First-principles data

diffusion of O along the (10-12)[1-210] symmetric tilt GB in hcp Ti by RPBE (remark: the same calculation in r2SCAN missed its lab check) => relative energy of substitutional O, referenced to the most stable O state there 1.84 eV